{"formula": "low-density amorphous InGaZnO4 (4.75 g/cm³)", "case": "In atom (bonded to 5 O; 3.12 Å from the defect) at an O vacancy holding two H (charge +2; as one H on metal and a hydroxyl; the missing O was bonded to 1 In and 3 Zn; nearest metals Zn at 1.9 Å, In at 1.9 Å, Zn at 2.0 Å, Zn at 3.1 Å and Zn at 3.2 Å)", "xc": "r²SCAN", "remark": "such values missed their lab check, which had only other elements; a learned potential made the glass", "quadrupole coupling constant C_Q of ¹¹⁵In [MHz]": 131, "electric field gradient asymmetry parameter": 0.34}
{"formula": "amorphous mixed oxide of indium, gallium and zinc in the atomic proportions 2:2:1", "case": "In atom (bonded to 5 O; to 4 O without the defect; 3.89 Å from the defect) at interstitial H (charge -1; as H on metal; nearest metals Ga at 1.5 Å, Ga at 2.5 Å, In at 2.6 Å, In at 3.0 Å and In at 3.1 Å)", "xc": "LAK on r²SCAN geometries", "remark": "such values missed their lab check, which had only other elements; a learned potential made the glass; usually not the lowest form at this charge; includes a lasting rearrangement of the glass", "quadrupole coupling constant C_Q of ¹¹⁵In [MHz]": -224}
{"formula": "amorphous mixed oxide of indium, gallium and zinc in the atomic proportions 5:1:3", "case": "In atom (neighbours O at 2.11, 2.18, 2.18, 2.27 and 2.38 Å; H at 1.76 Å; nearest metal Zn at 2.98 Å; 1.76 Å from the defect) at interstitial H (charge -1; as H on metal; nearest metals In at 1.8 Å, Ga at 2.0 Å, Ga at 2.6 Å, Zn at 2.8 Å and In at 3.4 Å)", "xc": "HSE06 on r²SCAN geometries", "remark": "such values missed their lab check, which had only other elements; a learned potential made the glass; usually not the lowest form at this charge", "quadrupole coupling constant C_Q of ¹¹⁵In [MHz]": -301, "electric field gradient asymmetry parameter": 0.36}
{"formula": "amorphous In-Ga-Zn oxide (In:Ga:Zn = 3:1:2)", "case": "In atom (bonded to 5 O; 3.01 Å from the defect) at interstitial H (charge -1; as a hydroxyl; nearest metals In at 2.6 Å, In at 2.7 Å, In at 3.0 Å, In at 3.0 Å and In at 3.1 Å)", "xc": "r²SCAN", "remark": "such values missed their lab check, which had only other elements; a learned potential made the glass; the structure isn't a minimum in HSE06; it may ionize in a larger cell; metals trap two of the electrons, and in HSE06 such forms are almost never as stable as charge +1; includes a lasting rearrangement of the glass", "quadrupole coupling constant C_Q of ¹¹⁵In [MHz]": 177, "electric field gradient asymmetry parameter": 0.72}
{"formula": "amorphous mixed oxide of indium, gallium and zinc in the atomic proportions 3:1:1", "case": "In atom (with a share of the trapped electrons; neighbours O at 2.13, 2.14, 2.34 and 2.39 Å; nearest metal Ga at 2.68 Å; 1.66 Å from the defect) at an O vacancy (charge 0; the missing O was bonded to 1 In and 2 Ga; nearest metals Ga at 1.6 Å, In at 1.7 Å, Ga at 2.4 Å, Zn at 2.6 Å and In at 3.4 Å)", "xc": "HSE06 on r²SCAN geometries", "remark": "such values missed their lab check, which had only other elements; a learned potential made the glass; the sign means little, as η is near 1", "quadrupole coupling constant C_Q of ¹¹⁵In [MHz]": 302, "electric field gradient asymmetry parameter": 0.95}
{"formula": "amorphous mixed oxide of indium, gallium and zinc in the atomic proportions 2:1:3", "case": "In atom (bonded to 5 O; 2.99 Å from the defect) at an O vacancy (charge +2; the missing O was bonded to 2 In and 2 Zn; nearest metals Zn at 2.5 Å, Zn at 2.5 Å, In at 2.5 Å, In at 3.0 Å and Zn at 3.1 Å)", "xc": "LAK on r²SCAN geometries", "remark": "such values missed their lab check, which had only other elements; a learned potential made the glass", "quadrupole coupling constant C_Q of ¹¹⁵In [MHz]": 311}
{"formula": "amorphous InZnO_x (In/Zn = 1/1)", "case": "In atom (bonded to 5 O at 2.04 to 2.34 Å), defect-free, quenched sample 3", "xc": "r²SCAN", "remark": "such values missed their lab check, which had only other elements; a learned potential made the glass", "quadrupole coupling constant C_Q of ¹¹⁵In [MHz]": -288, "electric field gradient asymmetry parameter": 0.19}
{"formula": "amorphous InZnO_x (In/Zn = 1/2)", "case": "In atom (bonded to 6 O; 3.33 Å from the defect) at an O vacancy holding two H (charge 0; as two H on metals; the missing O was bonded to 2 In and 2 Zn; nearest metals Zn at 1.9 Å, In at 2.1 Å, In at 2.2 Å, Zn at 3.0 Å and Zn at 3.3 Å)", "xc": "HSE06 on r²SCAN geometries", "remark": "such values missed their lab check, which had only other elements; a learned potential made the glass", "quadrupole coupling constant C_Q of ¹¹⁵In [MHz]": 264}
{"formula": "amorphous InGaO_x (In/Ga = 1/1)", "case": "In atom (bonded to 6 O at 2.02 to 2.44 Å), defect-free, quenched sample 2", "xc": "r²SCAN", "remark": "such values missed their lab check, which had only other elements; a learned potential made the glass", "quadrupole coupling constant C_Q of ¹¹⁵In [MHz]": -237, "electric field gradient asymmetry parameter": 0.46}
{"formula": "In2O3 (amorphous)", "case": "In atom (bonded to 4 O; to 5 O without the defect; 3.34 Å from the defect) at an O vacancy (charge +2; the missing O was bonded to 3 In; nearest metals In at 2.1 Å, In at 2.5 Å, In at 3.3 Å, In at 3.4 Å and In at 3.5 Å)", "xc": "r²SCAN", "remark": "such values missed their lab check, which had only other elements; a learned potential made the glass; includes a lasting rearrangement of the glass", "quadrupole coupling constant C_Q of ¹¹⁵In [MHz]": 201, "electric field gradient asymmetry parameter": 0.51}
{"formula": "amorphous InGaO_x (In/Ga = 3/1)", "case": "In atom (bonded to 5 O at 2.08 to 2.55 Å), defect-free, quenched sample 1", "xc": "LAK on r²SCAN geometries", "remark": "such values missed their lab check, which had only other elements; a learned potential made the glass", "quadrupole coupling constant C_Q of ¹¹⁵In [MHz]": -284}
{"formula": "amorphous mixed oxide of indium, gallium and zinc in the atomic proportions 2:1:1", "case": "In atom (bonded to 6 O; 3.38 Å from the defect) at interstitial H (charge -1; as H on metal; nearest metals Zn at 1.6 Å, In at 1.8 Å, In at 3.2 Å, In at 3.4 Å and Ga at 3.5 Å)", "xc": "HSE06 on r²SCAN geometries", "remark": "such values missed their lab check, which had only other elements; a learned potential made the glass; usually not the lowest form at this charge; includes a lasting rearrangement of the glass; the sign means little, as η is near 1", "quadrupole coupling constant C_Q of ¹¹⁵In [MHz]": 223}
{"formula": "amorphous mixed oxide of indium, gallium and zinc in the atomic proportions 10:1:1", "case": "In atom (bonded to 5 O; to 6 O without the defect; 3.89 Å from the defect) at an O vacancy holding two H (charge 0; as two H on metals; the missing O was bonded to 3 In and 1 Zn; nearest metals In at 2.1 Å, In at 2.2 Å, Zn at 2.3 Å, In at 3.1 Å and In at 3.2 Å)", "xc": "r²SCAN", "remark": "such values missed their lab check, which had only other elements; a learned potential made the glass", "quadrupole coupling constant C_Q of ¹¹⁵In [MHz]": -309, "electric field gradient asymmetry parameter": 0.84}
{"formula": "amorphous In-Ga-Zn oxide (In:Ga:Zn = 4:2:3)", "case": "In atom (neighbours O at 2.01, 2.07, 2.08 and 2.58 Å; H at 1.89 Å; nearest metal Ga at 3.07 Å; 1.89 Å from the defect) at an O vacancy holding one H (charge +1; as H on metal; the missing O was bonded to 2 In and 2 Zn; nearest metals In at 2.0 Å, Zn at 2.2 Å, In at 2.3 Å, Zn at 2.6 Å and In at 3.4 Å)", "xc": "r²SCAN", "remark": "such values missed their lab check, which had only other elements; a learned potential made the glass; the sign means little, as η is near 1", "quadrupole coupling constant C_Q of ¹¹⁵In [MHz]": 154, "electric field gradient asymmetry parameter": 0.98}